Compound  Case  Method  Remark  Result
gaseous ZrMe3  name: trimethylzirconium  ωB97X-D3(BJ)  -  stockholder (Hirshfeld) charge on Zr 0.62 e; net Hirshfeld charge of each methyl (CH3) ligand -0.21 e; Hirshfeld ρ_s(Zr) 0.94; spin population (Hirshfeld) of each Me ligand 0.02
gaseous ZrCl3(SMe)⁻  doublet, anion of: trichloro(methanethiolato)zirconium  ωB97X-D3(BJ)  -  stockholder (Hirshfeld) charge on Zr 0.32 e; Hirshfeld charge q(Cl) per atom -0.35 e; Hirshfeld charge on the methanethiolato ligand -0.30 e; Hirshfeld ρ_s(Zr) 0.80; spin population (Hirshfeld) of each chlorine atom 0.05; Hirshfeld spin population on the methanethiolato ligand 0.07
gaseous ZrCl3(OSiH3)⁺  doublet, cation of: trichloro(siloxo)zirconium  ωB97X-D3(BJ)  -  stockholder (Hirshfeld) charge on Zr 0.91 e; lowest Hirshfeld (stockholder) charge at any one chlorine centre -0.08 e; max. Hirshfeld charge on one Cl atom 0.09 e; Hirshfeld charge on the siloxo ligand -0.02 e; Hirshfeld ρ_s(Zr) 0.00; minimum Hirshfeld spin population on any Cl atom 0.00
gaseous Zr(NEtMe)2⁻  doublet, anion of: bis(ethylmethylamido)zirconium  ωB97X-D3(BJ)  -  stockholder (Hirshfeld) charge on Zr -0.20 e; Hirshfeld charge on each ethylmethylamido ligand -0.40 e; Hirshfeld ρ_s(Zr) 0.96; Hirshfeld spin population on each ethylmethylamido ligand 0.02
gaseous ZrCl3(NSi2H6)⁻  doublet, anion of: trichloro(disilylamido)zirconium  ωB97X-D3(BJ)  -  stockholder (Hirshfeld) charge on Zr 0.41 e; lowest Hirshfeld (stockholder) charge at any one chlorine centre -0.33 e; max. Hirshfeld charge on one Cl atom -0.31 e; Hirshfeld charge on the disilylamido ligand -0.44 e; Hirshfeld ρ_s(Zr) 0.79; spin population (Hirshfeld) of each chlorine atom 0.04
gaseous ZrMeF⁺  doublet, cation of: fluoro(methyl)zirconium  ωB97X-D3(BJ)  -  stockholder (Hirshfeld) charge on Zr 1.21 e; total Hirshfeld charge of the methyl group -0.02 e; stockholder (Hirshfeld) charge on F -0.19 e; Hirshfeld ρ_s(Zr) 0.96; sum of Hirshfeld atomic spin populations over the methyl ligand 0.03; Hirshfeld ρ_s(F) 0.01
gaseous Zr(SH)⁺  triplet, cation of: (sulfanyl)zirconium  ωB97X-D3(BJ)  -  stockholder (Hirshfeld) charge on Zr 0.97 e; net charge on the sulfhydryl group from Hirshfeld population analysis 0.03 e; Hirshfeld ρ_s(Zr) 1.97; Hirshfeld spin population on the sulfanyl ligand 0.03
gaseous Zr(OMe)3(SMe)  name: (methanethiolato)trimethoxozirconium  ωB97X-D3(BJ)  -  stockholder (Hirshfeld) charge on Zr 0.75 e; q_Hirshfeld per OCH₃ ligand -0.18 e; Hirshfeld charge on the methanethiolato ligand -0.17 e
gaseous ZrCl2(NEtMe)⁻  singlet, anion of: dichloro(ethylmethylamido)zirconium  ωB97X-D3(BJ)  -  stockholder (Hirshfeld) charge on Zr 0.02 e; Hirshfeld charge q(Cl) per atom -0.34 e; Hirshfeld charge on the NEtMe ligand -0.33 e
gaseous ZrCpH3⁻  doublet, anion of: (cyclopentadienyl)trihydridozirconium  ωB97X-D3(BJ)  -  stockholder (Hirshfeld) charge on Zr 0.16 e; Cp ligand charge (Hirshfeld) -0.39 e; Hirshfeld charge of the least positive terminal H on the central Zr -0.28 e; maximum partial charge (Hirshfeld) of any monatomic H ligand on the central Zr -0.25 e; Hirshfeld ρ_s(Zr) 0.72; Hirshfeld spin on Cp 0.22
gaseous Zr(NH2)3(NMe2)⁻  doublet, anion of: triamido(dimethylamido)zirconium  ωB97X-D3(BJ)  more diffuse functions might bind the anion more; the ion is at best metastable  stockholder (Hirshfeld) charge on Zr 0.42 e; lowest Hirshfeld group charge among the amido ligands -0.36 e; max q_Hirshfeld(NH2 ligand) -0.31 e; sum of Hirshfeld atomic charges in the dimethylamido ligand -0.43 e; Hirshfeld ρ_s(Zr) 0.75; algebraically smallest sum of Hirshfeld atomic spin populations over one amido ligand 0.03
gaseous ZrCpMe⁻  quartet, anion of: (cyclopentadienyl)(methyl)zirconium  ωB97X-D3(BJ)  a ground state's spin is unsure  stockholder (Hirshfeld) charge on Zr 0.01 e; Cp ligand charge (Hirshfeld) -0.58 e; total Hirshfeld charge of the methyl group -0.43 e; Hirshfeld ρ_s(Zr) 2.31; Hirshfeld spin on Cp 0.59; sum of Hirshfeld atomic spin populations over the methyl ligand 0.09